{"compound": "Ca2LaRuO6", "space_group": "P21/c", "method": "DFT (r2SCAN)", "gap slope with pressure [meV/GPa]": -7.9, "theoretical gap slope with log volume [eV]": 1.05, "theoretical least direct gap slope with log volume [eV]": 1.05, "log moment slope with log volume": 0.09, "hydrostatic bulk modulus [GPa]": 132}
{"compound": "Li2MnGe3O8", "space_group": "R-3m", "method": "r2SCAN+U shifted to the HSE06 gap", "onset of direct absorption at 1 per μm [eV]": 5.25, "theoretical onset above band gap [eV]": 2.36, "onset of direct absorption at 10 per μm [eV]": 6.16, "direct absorption at 589 nm [per μm]": 0.00, "efficiency of an ideal solar cell 0.5 μm thick by direct absorption [%]": 0.3}
{"compound": "Ni2GaAs", "space_group": "P21/c", "method": "DFT (r2SCAN)", "interband ε2 (3 eV)": 15, "interband ε2 (5 eV)": 12}
{"compound": "Na2Ag3F8", "space_group": "P-1", "method": "r2SCAN shifted to the HSE06 gap", "onset of direct absorption at 1 per μm [eV]": 2.80, "theoretical onset above band gap [eV]": 0.08, "onset of direct absorption at 10 per μm [eV]": 3.03, "direct absorption at 589 nm [per μm]": 0.00, "efficiency of an ideal solar cell 0.5 μm thick by direct absorption [%]": 6.5}